Computed values

OH-terminated α-cristobalite SiO<sub>2</sub>(101) with 4.9 OH nm⁻² as single silanols, reaction Sn-O-H* + ZrCl4 → Sn-O-ZrCl3* + HCl (next cycle's ligand exchange; following O-H* + SnCl4 → O-SnCl3* + HCl and then O-SnCl3* + H2O → O-SnCl2(OH)* + HCl and then O-SnCl2(OH)* + H2O → O-SnCl(OH)2* + HCl and then O-SnCl(OH)2* + H2O → O-Sn(OH)3* + HCl; the grafted Sn is bonded to one O and one OH of the surface), 1.63 nm² cell
functional: r²SCAN+rVV10
remark: not checked against measurements; the starting surface has a lower form
reaction energy (from the separated reactants to the separated products): -0.35 eV
reaction energy (from the separated reactants to the separated products, at the best site found): -0.59 eV
reaction energy (from the separated reactants to the adsorbed products, before desorption): -0.76 eV
desorption energy of the gaseous product: 0.42 eV

InAs (F-43m), under a constant hydrostatic tension of 2 GPa, in shear on (111) along [11-2], other stresses relaxed, stress and strain counted from the hydrostatic state
functional: HSE06 on r²SCAN geometries
remark: not checked against measurements
ideal shear strength (estimated at r2SCAN's peak strain): 4.83 GPa

baddeleyite-type HfO<sub>2</sub>, Lu–Nb complex (Lu<sub>Hf</sub>–Nb<sub>Hf</sub>), charge -1, spin 1/2, about C1 symmetry, nucleus: Hf with 7 O at 2.06 to 2.25 Å, 3.44 Å from the atom with the most spin
functional: PBEsol on HSE06 geometries
remark: hardly checked against measurements for such a metal; the isotropic part lacks core polarization
isotropic ¹⁷⁷Hf hyperfine coupling a: 11.8 MHz
axial ¹⁷⁷Hf hyperfine coupling b (A∥ = a + 2b): -0.23 MHz

amorphous ternary oxide containing indium and zinc in a mole ratio of 2 to 1, O atom (bonded to 2 In and 1 Zn; to 3 In and 1 Zn without the defect; 2.39 Å from the defect) at an O vacancy holding one H (charge +1; as H on metal; the missing O was bonded to 3 In and 1 Zn; nearest metals In at 2.3 Å, In at 2.4 Å, In at 2.4 Å, Zn at 2.7 Å and In at 2.9 Å)
functional: r2SCAN
remark: such values missed their lab check; a learned potential made the glass; the structure isn't a minimum in HSE06; includes a lasting rearrangement of the glass
quadrupole coupling C_Q of ¹⁷O: 4.77 MHz
field-gradient asymmetry η: 0.42